Simulation summary

Ti(NMe2)4 adsorbed on 4H-SiC(0001), with one OH on each top Si atom, coverage 1.02 per nm², intact by r2SCAN+rVV10 (remark: an idealized termination) -> E<sub>def</sub>(surface) 0.04 eV, adsorbate deformation energy 0.12 eV, interaction energy of the deformed adsorbate and surface -0.86 eV, E<sub>c</sub>^nl contribution to E<sub>ads</sub> -0.62 eV
fluorinated β-Ga2O3(010), with 11.6 F per nm², ligand transfer F* + Al(CH3)3 → CH3* + AlF(CH3)2, which hands CH3 to a top Ga atom (originally bonded to 3 F and 2 O; already with 2 CH3 in place of as many F; already 2.8 Å from its original site), 1.37 nm² cell by HSE06-D3(BJ)//r2SCAN+rVV10 (remark: not checked against measurements; the surface is metastable, as it has a lower form) -> adsorption energy of the reactant in the initial state, negative when bound -1.38 eV